Simulation summary

Q: What does HSE06 ΔSCF on r2SCAN+rVV10 geometries give for an F atom (bonded to 2 Hf of the surface) of reacted F2 (split into 2 × F (on Hf)) on clean m-HfO2(001) (coverage 0.95 × 10¹⁴ cm⁻²) (remark: not checked against measurements; the surface is metastable, as it has a lower form; other products may be lower)?
A: The chemical shift ΔEb of the fluorine 1s binding energy relative to fluorine bonded to fluorine in F2 vapour is -5.71 eV.